{"compound": "dissociative attachment of a free electron to FeF2(CO)3 (gas phase, products FeF(CO)3⁻ and F)", "method": "B2GP-PLYP-D3(BJ)//ωB97X-D3(BJ)", "remark": "not checked against measurements", "thermochemical threshold energy at 0 K [eV]": 1.88}
{"compound": "the gas-phase dissociative ionization e⁻ + Ru(C4H6)(CO)3 → Ru(C4H6)(CO)2 + CO⁺ + 2 e⁻", "system": "ligand: butadiene", "method": "ωB97M-V//ωB97X-D3(BJ)", "remark": "not checked against measurements", "thermochemical threshold energy at 0 K [eV]": 15.83}
{"compound": "gas-phase Te(NCO)⁺ production via e⁻ + Te(NCO)2 → Te(NCO)⁺ + NCO + 2e⁻", "method": "B2GP-PLYP-D3(BJ)//ωB97X-D3(BJ)", "remark": "not checked against measurements", "thermochemical threshold energy at 0 K [eV]": 11.26}
{"compound": "I⁺ fragment ion production via e⁻ + PI2 → PI + I⁺ + 2e⁻ in the gas phase", "method": "ωB97M-V//ωB97X-D3(BJ)", "remark": "not checked against measurements", "thermochemical threshold energy at 0 K [eV]": 12.30}
{"compound": "gas-phase ion-pair process e⁻ + TiO(OH) → TiO⁺ + OH⁻ + e⁻", "method": "r2SCAN-D4//ωB97X-D3(BJ)", "remark": "not checked against measurements", "thermochemical threshold energy at 0 K [eV]": 9.94}
{"compound": "gas-phase ion-pair formation e⁻ + CHCl=CHCl → CHClCCl⁺ + H⁻ + e⁻", "system": "parent molecule: (Z)-1,2-dichloroethylene", "method": "B2GP-PLYP-D3(BJ)//ωB97X-D3(BJ)", "remark": "not checked against measurements", "thermochemical threshold energy at 0 K [eV]": 12.71}
{"compound": "gas-phase reaction e + Au(C2H4) → C2H4⁺ + Au + 2e", "method": "B2GP-PLYP-D3(BJ)//ωB97X-D3(BJ)", "remark": "not checked against measurements", "thermochemical threshold energy at 0 K [eV]": 10.83}
{"compound": "H⁺ + HCNH + 2e⁻ channel in electron ionization of gaseous CH2=NH", "system": "parent molecule: methanimine", "method": "r2SCAN-D4//ωB97X-D3(BJ)", "thermochemical threshold energy at 0 K [eV]": 17.47}